Simulation summary

HSE gives the (100) surface of Na2AgPO4 (I-42m) (4.8 Å film) an ionization energy of 6.12 eV.

GGA-PBEsol predicts that Ca substituting for Sc (next to 5 Cl and 1 Co) in Sc7CoCl12 (R-3) (1 in 14) has a substitution energy of -0.06 eV.

PBEsol+DMFT predicts that MnNi5Al2 (I4/mmm) has a largest lasting moment of a d shell in the paramagnet of 3.543 μB and a largest instantaneous moment of a d shell of 3.701 μB.

GGA-PBEsol gives Ti substituting for Sc in ScFe2CP (Cmcm) (1 in 6) a density of states within about 0.4 eV of the Fermi level of 0.596 states/eV per atom.

BEEF-vdW predicts that Ag incorporated on the Si sublattice in ThSi2-type yttrium disilicide (1 in 20) has a density of states within about 0.4 eV of the Fermi level of 0.406 states/eV per atom.

GGA-PBEsol predicts that the (010) surface of AuCuSn3 (P-1) (13.8 Å film) has a surface energy of 0.47 J/m2.

HISS gives vanadium incorporated on the Zr sublattice in a sheet of ZrHf2S4Se2 (1 in 4) a net spin moment of the cell of 1 μB.

r²SCAN gives the (100) surface plane of YAsO (Imm2) (7.8 Å film) a mean distance to the nearest neighbour of 2.306 Å, a distance between the film's outermost nuclei of 6.439 Å and a shortest distance between two atoms of 2.148 Å.

vdW-DF-cx predicts that the (001) surface plane of TaHfSi (I4/mmm) (21.7 Å film) has a work function of 3.42 eV.

GGA-PBEsol gives Al substituting for Ga in Nb2GaC MAX phase (P63/mmc) (1 in 8) a density of states within about 0.4 eV of the Fermi level of 0.391 states/eV per atom.

r²SCAN+rVV10 gives the (11-20) surface plane of CoMn3V2Si2 (R3m) (9.9 Å film) (remark: doubtful) a work function of 4.87 eV.

MACE-MPA-0 (machine-learned potential) predicts that the neutral Se vacancy (site 2 of 5) in Zn5CdSSe5 (Cm) (36-atom cell, from the pure elements) has a defect formation energy of 2.85 eV.

HSE gives Nb incorporated on the Ir sublattice in arsenopyrite-type iridium pernitride (12.5% Nb) a calculated widest gap near the Fermi level of 0.873 eV and a calculated gap between filled and empty levels of 0.873 eV.

r²SCAN+SOC predicts that the (101) surface plane of MoTa4 (I4/mmm) (9.5 Å film) has a density of states within about 0.2 eV of the Fermi level of 1.002 states/eV per atom.

HSE gives Pb incorporated on the In sublattice in silver indium selenide (R-3m) (1 in 7) (remark: doubtful: it includes the strain energy of another functional's geometry) a substitution energy of 0.71 eV.

PET-OMat-S (machine-learned potential) predicts that ZrHfCN (I-4m2) has a lowest optical phonon at the zone centre (negative if imaginary) of 154.3 cm⁻¹.

GGA-PBEsol gives the neutral Ca vacancy (next to 9 Ca and 3 Mg) in MgCa5 (P-62m) (36-atom cell) a density of states within about 0.4 eV of the Fermi level of 1.118 states/eV per atom.

evGW0@r²SCAN gives Cd incorporated on the Ni sublattice in O1-nickel dioxide (16.7% Cd) (remark: doubtful) a calculated widest gap near the Fermi level of 0.907 eV.

HSE predicts that a neutral Ni-on-Pd antisite in PdNiIn2 (Fm-3m) (32-atom cell, from the pure elements) (remark: doubtful: it includes the strain energy of another functional's geometry) has a defect formation energy of 0.96 eV.

HSE gives Ni substituting for Pt (10-fold site) in MoPt2Si3 (Pmc21) (1 in 8) a substitution energy of 0.73 eV.

PET-OMat-S (machine-learned potential) predicts that AgCdGaTeSe2 (Cc) has an energy of formation of -0.43 eV/atom.

r²SCAN gives Cu2Co4NbTi3 (Amm2) a volume of 13.2 Å³/atom.

r²SCAN+rVV10 predicts that Te incorporated on the Cl sublattice (site 2 of 2) in nickel chloride (P6_3mc) (1 in 16) has a substitution energy of 2.66 eV.

HSE gives the (110) surface plane of CoTa8 (I4/mmm) (20.3 Å film) a work function of 4.97 eV.

HSE predicts that the (010) surface plane of BiAs3Se6 (P2_1/m) (3.8 Å film) has a calculated smallest direct gap of 2.191 eV.

HSE predicts that a neutral Hf-on-Sn antisite in a sheet of HfSnPtSe6 (36-atom cell) has a calculated widest gap near the Fermi level of 1.579 eV and a calculated gap between filled and empty levels of 1.579 eV.

GGA-PBEsol gives the (001) surface plane of niobium dioxide (P2_1/c) (10.1 Å film) a surface energy of 1.01 J/m2.

BLYP gives Al4CaBaO8 (Pm) (remark: doubtful: it includes the strain energy of another functional's geometry) an energy of formation of -3.16 eV/atom.

EAM (force field) predicts that the (001) surface plane of AlMo6Ti2 (C2/m) (9.6 Å film) has a surface energy of 2.17 J/m2.

HSE predicts that the (010) surface plane of FeLa3C3 (Cmcm) (10.6 Å film) has a net moment of 0.29 μB/atom.

HSE predicts that the neutral Al vacancy (site 4 of 5) in Al7Ba2Ge (P-4m2) (40-atom cell, from the pure elements) (remark: doubtful: it includes the strain energy of another functional's geometry) has a defect formation energy of 1.22 eV.

MACE-MPA-0 (machine-learned potential) predicts that SnMg2SiP4 (I-4) (remark: without LO-TO splitting) has a top optical phonon of 408 cm-1.